DFT (r2SCAN) predicts that AgCu3Hf2 (space group #99) has a Hf 5d projected DOS at the Fermi level (states/eV per Hf atom) of 0.79, a Cu 3d projected DOS at the Fermi level (states/eV per Cu atom) of 0.072 and an Ag 4d projected DOS at the Fermi level (states/eV per Ag atom) of 0.060.
DFT (r2SCAN) gives AlFeTa6 (space group #200) a net magnetization of 0.00 μB/atom.
DFT (r2SCAN) gives Cs4NaHg3F12 (space group Im-3m) a C11 of 71.2 GPa, a C12 of 32.7 GPa and a C44 of 16.5 GPa.
r²SCAN+rVV10 shifted to the HSE06 gap gives Br2Cl2Os (space group #65) a refractive index for 589 nm light polarised parallel to the a-axis of 2.93, a n (E ∥ b, λ = 589 nm) of 2.57 and an index of refraction for c-polarized light (589 nm) of 2.85.
DFT (r2SCAN) predicts that BiPt2Y2 (space group #127) has an imaginary dielectric function ε_2 (interband only) at 3 eV of 14 and an imaginary dielectric function ε_2 (interband only) at 5 eV of 7.7.
r²SCAN+U+rVV10 gives Br6CdFe2I2 (space group #147) a hole effective mass in the ab plane of 2.9 m_e and a hole eff. mass (c direction) of 43 m_e.
r²SCAN+U predicts that Sm2MnTiO6 (space group P21/c) has a B/G of 2.25, a longitudinal wave speed c_L of 6.36 km/s, a transverse elastic wave velocity v_t of 3.36 km/s, a Debye sound velocity v_D of 3.76 km/s, a Debye temp. of 487 K and a κ_min of 1.4 W m⁻¹ K⁻¹.
r²SCAN shifted to the HSE06 gap with spin–orbit coupling predicts that Sr3Th3UN8 (space group R-3m) has a calculated absorption onset relative to the band gap of 0.36 eV, an optical absorption edge at 10 μm⁻¹ (direct transitions only) of 2.93 eV, an α at 589 nm (direct transitions only) of 0.24 per μm and a η_max of an ideal 0.5 μm thick solar cell (direct transitions only) of 15.0 %.
r²SCAN+rVV10 gives ClSTm (space group #59) an avg. Bader vol. (Tm) of 14.2 Å3, an avg. Bader vol. (S) of 29.8 Å3 and an avg. Bader vol. (Cl) of 32.0 Å3.
r²SCAN+rVV10 gives CsP2S2Se5Y (space group #5) a 3p orbital population per S atom (occupied states) of 4.6 and a VBM-referenced center of mass of the occupied S 3p partial DOS of -2.23 eV.
DFT (r2SCAN) predicts that Rh2Ga (space group P63/mmc) has a formation energy per atom of -0.42 eV per atom.
r²SCAN+rVV10 gives RbScSnTe3 (space group #11) a 4p orbital population per Rb atom (occupied states) of 6.0, a VBM-referenced center of mass of the occupied Rb 4p partial DOS of -11.91 eV, a 3d orbital population per Sc atom (occupied states) of 1.6, a VBM-referenced center of mass of the occupied Sc 3d partial DOS of -2.33 eV, a 5s orbital population per Sn atom (occupied states) of 1.7 and a VBM-referenced center of mass of the occupied Sn 5s partial DOS of -6.78 eV.
DFT (r2SCAN) gives Li2NaS4V (space group #121) an energy separation between the two highest valence bands of 0.20 eV.
r²SCAN+U gives Co3F12Rb2Zn (space group #2) an E_hull of 17 meV per atom and a density of 3.93 g/cm3.
DFT (r2SCAN) gives CoGa8Sm2 (space group #123) a formation energy per atom of -0.48 eV per atom.
DFT (r2SCAN) predicts that NiPd5Zn4 (space group #123) has a density of 10.3 g/cm3.
DFT (r2SCAN) gives EuFMnSb (space group #129) an electron effective mass in the ab plane of 1.9 m_e and an electron effective mass along the c axis of 2.5 m_e.
DFT (r2SCAN) predicts that CrNbRuTa (space group #216) has a bulk elastic modulus of 249 GPa.
DFT (r2SCAN) predicts that CHf3P (space group #63) has a C11 of 359 GPa, a C12 of 109 GPa, a C13 of 101 GPa, a C22 of 260 GPa, a C23 of 124 GPa and a C33 of 343 GPa.
DFT (r2SCAN) predicts that Cu7Au3Al4 (space group C2/m) has a λ at the reflectance dip of 540 nm and a reflectance at the dip of 48 %.
r²SCAN+rVV10 gives CuInHfTe3 (space group Pnma) a 3d orbital population per Cu atom (occupied states) of 9.8, a VBM-referenced center of mass of the occupied Cu 3d partial DOS of -3.06 eV, a 5s orbital population per In atom (occupied states) of 1.8, a VBM-referenced center of mass of the occupied In 5s partial DOS of -4.09 eV, a 5p orbital population per In atom (occupied states) of 1.2 and a 5d orbital population per Hf atom (occupied states) of 2.9.
DFT (r2SCAN) predicts that Ag3Al4 (space group #12) has a C44 of 40.2 GPa, a C55 of 47.6 GPa, a C66 of 18.7 GPa, a C15 of 13.3 GPa, a C25 of -3.0 GPa and a C35 of 17.0 GPa.
DFT (r2SCAN) predicts that Hf4RhRu3 (space group #139) has an average interband ε₂ between 800 and 2500 nm of 29.
r²SCAN+rVV10 gives C18H14Cl2N2Zn (space group #2) an effective hole mass along a direction 13° from the a axis of 4.4 m_e and an effective mass of holes at an angle of 10° to [01−1] of 17 m_e.